HSE06 + SOC run on InAsSb (Sb fraction 0.3125)/InAs heterostructure, strained to Al0.75Ga0.25Sb (001) (remark: a layer has next to no gap) finished: conduction band discontinuity ΔE_c (positive if higher in InAs) = -0.0898 eV, valence band discontinuity ΔE_v (positive if higher in InAs0.6875Sb0.3125) = 0.282 eV, calculated bandgap of InAs = 0.198 eV
a dielectric-dependent hybrid + SOC run on LaScO3/LaIn0.25Y0.75O3 on LaInO3(001) (remark: this method failed a lab check: barrier for electrons) finished: conduction band discontinuity ΔE_c (positive if higher in LaIn0.25Y0.75O3) = 0.197 eV
a dielectric-dependent hybrid + SOC run on β-Al0.75In0.25GaO3/β-Al0.5In0.5GaO3 heterostructure, strained to β-Al0.5In0.5GaO3 (010) finished: conduction band discontinuity ΔE_c (positive if higher in β-Al0.5In0.5GaO3) = -0.510 eV, calculated bandgap of β-Al0.75In0.25GaO3 = 5.34 eV, calculated bandgap of β-Al0.5In0.5GaO3 = 4.68 eV
HSE06 + SOC run on In0.1875Al0.625Ga0.1875As/AlGaAs (Al fraction 0.6875) heterostructure, strained to GaAs (001) finished: conduction band discontinuity ΔE_c (positive if higher in Al0.6875Ga0.3125As) = 0.0216 eV, valence band discontinuity ΔE_v (positive if higher in In0.1875Al0.625Ga0.1875As) = 0.101 eV, calculated bandgap of In0.1875Al0.625Ga0.1875As = 1.83 eV, calculated bandgap of Al0.6875Ga0.3125As = 1.95 eV
HSE06 + SOC run on AlGaAs (Al fraction 0.9375)/In0.5Al0.5As0.375P0.625 heterostructure, strained to Al0.75Ga0.25As (001) finished: conduction band discontinuity ΔE_c (positive if higher in In0.5Al0.5As0.375P0.625) = 0.0777 eV, valence band discontinuity ΔE_v (positive if higher in Al0.9375Ga0.0625As) = -0.0464 eV, calculated bandgap of Al0.9375Ga0.0625As = 1.99 eV, calculated bandgap of In0.5Al0.5As0.375P0.625 = 2.02 eV
HSE06 + SOC run on In0.1875Al0.0625Ga0.75N/InGaN (In fraction 0.0625) heterostructure, strained to GaN (10−10) finished: conduction band discontinuity ΔE_c (positive if higher in In0.0625Ga0.9375N) = 0.225 eV, calculated bandgap of In0.1875Al0.0625Ga0.75N = 2.71 eV, calculated bandgap of In0.0625Ga0.9375N = 2.99 eV
HSE06 + SOC run on ZnCdSe (Zn fraction 0.1875)/Hg0.375Cd0.125Mg0.5S0.375Se0.625 heterostructure, strained to Zn0.125Cd0.875Se (001) finished: conduction band discontinuity ΔE_c (positive if higher in Hg0.375Cd0.125Mg0.5S0.375Se0.625) = 0.0436 eV, valence band discontinuity ΔE_v (positive if higher in Zn0.1875Cd0.8125Se) = 0.215 eV, calculated bandgap of Zn0.1875Cd0.8125Se = 1.48 eV, calculated bandgap of Hg0.375Cd0.125Mg0.5S0.375Se0.625 = 1.74 eV
HSE06 + SOC run on GaN/In0.1875Al0.5625Ga0.25N heterostructure, strained to GaN (10−10) finished: conduction band discontinuity ΔE_c (positive if higher in In0.1875Al0.5625Ga0.25N) = 0.0605 eV, calculated bandgap of GaN = 3.22 eV, calculated bandgap of In0.1875Al0.5625Ga0.25N = 3.48 eV
HSE06 + SOC run on GaAs/Al0.625Ga0.375As0.8125P0.1875 heterostructure, strained to GaAs (001) finished: conduction band discontinuity ΔE_c (positive if higher in Al0.625Ga0.375As0.8125P0.1875) = 0.194 eV, valence band discontinuity ΔE_v (positive if higher in GaAs) = 0.424 eV, calculated bandgap of GaAs = 1.30 eV, calculated bandgap of Al0.625Ga0.375As0.8125P0.1875 = 1.92 eV
HSE06 + SOC run on Ge/InAlP (In fraction 0.0625) heterostructure, strained to In0.25Ga0.75P (110) (remark: this method failed a lab check: barrier for electrons) finished: conduction band discontinuity ΔE_c (positive if higher in In0.0625Al0.9375P) = -0.164 eV
HSE06 + SOC run on GaSb/In0.8125Al0.1875As0.75Sb0.25 heterostructure, strained to GaSb (001) finished: conduction band discontinuity ΔE_c (positive if higher in In0.8125Al0.1875As0.75Sb0.25) = -0.614 eV, valence band discontinuity ΔE_v (positive if higher in GaSb) = 0.458 eV, calculated bandgap of GaSb = 0.589 eV, calculated bandgap of In0.8125Al0.1875As0.75Sb0.25 = 0.434 eV
HSE06 + SOC run on GaAsP (P fraction 0.5625)/AlAs heterostructure, strained to GaAs (001) finished: conduction band discontinuity ΔE_c (positive if higher in AlAs) = -0.161 eV, valence band discontinuity ΔE_v (positive if higher in GaAs0.4375P0.5625) = 0.422 eV, calculated bandgap of GaAs0.4375P0.5625 = 1.71 eV, calculated bandgap of AlAs = 1.97 eV
HSE06 + SOC run on In0.1875Al0.125Ga0.6875As/In0.125Al0.125Ga0.75As0.9375Sb0.0625 on GaAs(001) finished: conduction band discontinuity ΔE_c (positive if higher in In0.125Al0.125Ga0.75As0.9375Sb0.0625) = 0.0312 eV, valence band discontinuity ΔE_v (positive if higher in In0.1875Al0.125Ga0.6875As) = -0.102 eV, calculated bandgap of In0.1875Al0.125Ga0.6875As = 1.23 eV, calculated bandgap of In0.125Al0.125Ga0.75As0.9375Sb0.0625 = 1.16 eV
a dielectric-dependent hybrid + SOC run on K0.5Ag0.5NbO3/AgTa0.5Nb0.5O3 heterostructure, strained to K0.5Ag0.5NbO3 (001) (remark: this method failed a lab check: barrier for electrons) finished: conduction band discontinuity ΔE_c (positive if higher in AgTa0.5Nb0.5O3) = 0.300 eV
HSE06 + SOC run on CdTe/HgMgTe (Hg fraction 0.4375) heterostructure, strained to CdTe (001) finished: conduction band discontinuity ΔE_c (positive if higher in Hg0.4375Mg0.5625Te) = -0.0738 eV, valence band discontinuity ΔE_v (positive if higher in CdTe) = 0.111 eV, calculated bandgap of CdTe = 1.27 eV, calculated bandgap of Hg0.4375Mg0.5625Te = 1.30 eV
HSE06 + SOC run on MgS0.125Se0.875/InP on InP(110) (remark: this method failed a lab check: barrier for electrons) finished: conduction band discontinuity ΔE_c (positive if higher in InP) = -0.747 eV
HSE06 + SOC run on GaAs/InAlP (In fraction 0.3125) heterostructure, strained to Al0.6875Ga0.3125As (001) finished: conduction band discontinuity ΔE_c (positive if higher in In0.3125Al0.6875P) = 0.00562 eV, valence band discontinuity ΔE_v (positive if higher in GaAs) = 0.781 eV, calculated bandgap of GaAs = 1.28 eV, calculated bandgap of In0.3125Al0.6875P = 2.07 eV
HSE06 + SOC run on In0.1875Al0.125Ga0.6875As/GaAsP (P fraction 0.0625) heterostructure, strained to GaAs (001) finished: conduction band discontinuity ΔE_c (positive if higher in GaAs0.9375P0.0625) = 0.0912 eV, valence band discontinuity ΔE_v (positive if higher in In0.1875Al0.125Ga0.6875As) = 0.0337 eV, calculated bandgap of In0.1875Al0.125Ga0.6875As = 1.23 eV, calculated bandgap of GaAs0.9375P0.0625 = 1.35 eV
HSE06 + SOC run on GeSn (Sn fraction 0.125)/Ge heterostructure, strained to Ge0.875Sn0.125 (001) finished: conduction band discontinuity ΔE_c (positive if higher in Ge) = 0.115 eV, valence band discontinuity ΔE_v (positive if higher in Ge0.875Sn0.125) = 0.0185 eV, calculated bandgap of Ge0.875Sn0.125 = 0.268 eV, calculated bandgap of Ge = 0.401 eV
HSE06 + SOC run on InAs/In0.25Al0.6875Ga0.0625As heterostructure, strained to In0.625Al0.375As (001) finished: conduction band discontinuity ΔE_c (positive if higher in In0.25Al0.6875Ga0.0625As) = 0.927 eV, valence band discontinuity ΔE_v (positive if higher in InAs) = 0.357 eV, calculated bandgap of InAs = 0.319 eV, calculated bandgap of In0.25Al0.6875Ga0.0625As = 1.60 eV
a dielectric-dependent hybrid + SOC run on β-Al1.5In0.25Ga0.25O3/β-(Al0.25Ga0.75)2O3 heterostructure, strained to β-(Al0.25Ga0.75)2O3 (−201) finished: conduction band discontinuity ΔE_c (positive if higher in β-(Al0.25Ga0.75)2O3) = -0.672 eV, calculated bandgap of β-Al1.5In0.25Ga0.25O3 = 6.34 eV, calculated bandgap of β-(Al0.25Ga0.75)2O3 = 5.55 eV
HSE06 + SOC run on In0.25Al0.1875Ga0.5625As/AlGaAs (Al fraction 0.875) heterostructure, strained to GaAs (001) finished: conduction band discontinuity ΔE_c (positive if higher in Al0.875Ga0.125As) = 0.206 eV, valence band discontinuity ΔE_v (positive if higher in In0.25Al0.1875Ga0.5625As) = 0.495 eV, calculated bandgap of In0.25Al0.1875Ga0.5625As = 1.26 eV, calculated bandgap of Al0.875Ga0.125As = 1.96 eV
HSE06 + SOC run on AlAs0.3125Sb0.6875/GaSb on In0.875Ga0.125As(001) finished: conduction band discontinuity ΔE_c (positive if higher in GaSb) = -0.173 eV, valence band discontinuity ΔE_v (positive if higher in AlAs0.3125Sb0.6875) = -0.636 eV, calculated bandgap of AlAs0.3125Sb0.6875 = 1.47 eV, calculated bandgap of GaSb = 0.656 eV
HSE06 + SOC run on In0.1875Al0.3125Ga0.5As/In0.1875Al0.25Ga0.5625As heterostructure, strained to GaAs (110) finished: conduction band discontinuity ΔE_c (positive if higher in In0.1875Al0.25Ga0.5625As) = -0.0812 eV, valence band discontinuity ΔE_v (positive if higher in In0.1875Al0.3125Ga0.5As) = -0.0397 eV, calculated bandgap of In0.1875Al0.3125Ga0.5As = 1.56 eV, calculated bandgap of In0.1875Al0.25Ga0.5625As = 1.44 eV